| Crystal | Space group | System | Theory | Remark | CQ(⁶⁹Ga) [MHz] | Voronoi spin population of the atom [electrons] |
|---|---|---|---|---|---|---|
| wurtzite gallium nitride | P63mc, No. 186 | Ca_Ga–Al_Ga complex, charge +1, spin 1, about C1 symmetry, nucleus: Ga with 4 N at 1.92 to 1.96 Å, 1.96 Å from the atom with the most spin, mean of 2 alike | DD-PBE0 on HSE06 geometries | - | 20.6 | -0.007 |
| monoclinic gallium oxide | - | O_i–Ge_Ga complex, charge 0, spin 1/2, on the Ga site with 4 O at a mean 1.84 Å, about C1 symmetry, nucleus: Ga with 6 O at 1.93 to 2.07 Å, 2.89 Å from the atom with the most spin | r2SCAN on HSE06 geometries | this charge is never the stable one | -11.6 | -0.004 |